Computed values

We ran r2SCAN meta-GGA on Pt15IrTi16Ge16 in I-43m and found that its formation energy per atom is -0.96 eV atom⁻¹.
We ran r2SCAN meta-GGA on ZrZn2K2S5 in Cmcm and found that its E_form of the lowest-energy stoichiometric antisite pair is 1.36 eV.